compound	system	method	result
the gas-phase oxidative addition Rh(EtCp) + H2S → RhH(EtCp)(SH)	-	ωB97X-D3(BJ)	Hirshfeld atomic charge on rhodium in reactant 1 0.23 e; separation between the S and H atoms of the second reactant's reacting bond 1.34 angstrom; MBO(S–H) for the reacting bond in the second reactant 0.99; Hirshfeld charge on S in the second reactant -0.13 e
gas-phase oxidative addition of HBr to Rh(Me-amd)(CO) to give RhH(Me-amd)Br(CO)	Me-amd: N,N'-dimethylacetamidinate	ωB97X-D3(BJ)	Hirshfeld atomic charge on rhodium in reactant 1 0.21 e; separation between the Br and H atoms of the second reactant's reacting bond 1.42 angstrom; MBO(Br–H) for the reacting bond in the second reactant 0.99; Hirshfeld charge on Br in the second reactant -0.10 e